Calculated properties

Compound, Symmetry, Functional, Volume [Å³ per atom]
Zr3Se4Te2, P3m1, optB88-vdW, 28